First-principles data

crystal	space group	case	functional	remark	result
CH3CHC* → CH2CHC* + H* on Ir(100)	-	-	r2SCAN+rVV10//rev-vdW-DF2	the same calculation in rev-vdW-DF2 missed its lab check	forward activation barrier from the adsorbed reactant 0.61 eV
bare W(110)	-	band of the skeletal bend at C bonded to two C, N and two W (mixed with the skeletal bend at W bonded to N and 10 W; the 2nd highest in wavenumber of 3 such; one mode per cell) at the reacting site after the step aniline → NHPh* + H* (aniline dissociates at a bond to H), 1.1 nm² cell	rev-vdW-DF2	not checked against measurements; the product may have lower forms	I_IR per cell (E ⊥ surface) 0.0 km/mol
gaseous S(NEt2)2	-	name: bis(diethylamido)sulfur	binary-encounter-Bethe (BEB) theory on G0W0 levels//ωB97X-D3(BJ)	not checked against measurements	electron-impact ionization rate constant (Maxwellian EEDF, T_e = 2 eV) 1.1e-15 m³/s; electron-impact ionization rate constant (Maxwellian EEDF, T_e = 3 eV) 7.6e-15 m³/s; electron-impact ionization rate constant (Maxwellian EEDF, T_e = 5 eV) 4.6e-14 m³/s; electron-impact ionization rate constant (Maxwellian EEDF, T_e = 10 eV) 2.3e-13 m³/s
ZrSiO4 (zirconium orthosilicate)	I4_1/amd, tetragonal	Ni interstitial	HSE06	-	nearest-neighbor Ni-O distance (charge state +3) 1.81 angstrom; nearest-neighbor Ni-O distance (charge state +2) 1.93 angstrom; nearest-neighbor Ni-O distance (charge state +1) 1.91 angstrom; nearest-neighbor Ni-O distance (charge state 0) 1.86 angstrom; nearest-neighbor Ni-O distance (charge state -2) 1.95 angstrom
Ta3N5	Cmcm	La on Ta's site, on the 8f site with 6 N neighbours at a mean 2.09 Å, with chemical potentials relative to the elements of -2.82 eV for La and -1.68 eV for Ta	r2SCAN with HSE06 band edges	not checked against measurements	defect formation energy of the +4 charge state for E_F at the valence band edge 1.08 eV
pre-reactive complex for the protonolysis reaction W(OH)F5 + H2O → W(OH)2F4 + HF in the gas phase	-	spin singlet	ωB97X-D3(BJ)	-	H-F bond distance (bond that forms during the reaction) 2.29 angstrom; H-F Mayer bond order (bond formed by the reaction) 0.00
manganese substituted on a Ti site at the CSL interface between C54-type TiSi2(001) and bcc Ta(110)	-	area per solute atom 1.18 nm², surface unit cell ratio 6:15, rotation angle 10.7°, Ta strain 1.6% and 0.2%, axis convention a < b < c	r2SCAN	this method missed its lab check; an idealized interface, with no sites tried inside the Ta; the conductor would break within itself first	Rice-Wang strengthening energy per solute atom (positive = strengthening, negative = embrittling), solute remaining on the TiSi2 surface -0.23 eV; solute-induced change in the work of separation per unit area, with the solute left on the TiSi2 fracture surface -0.03 J m-2
slab model of the antipolar orthorhombic Pbca HfO2 (001) surface (free-standing, 6 cation layers)	-	indexed on a 10.0 × 5.2 × 5.0 Å cell, bare, doped with 2 N for O and 1 O vacancy per 52 Å² cell, dopants in the outermost cation layer	PBEsol on r2SCAN+rVV10 geometries	not checked against measurements	solution energy with NH3 consumed and H2O released 1.854 eV per N; Δ(E_vac,near − E_vac,far) on doping (faces near to and far from the dopants) -0.97 eV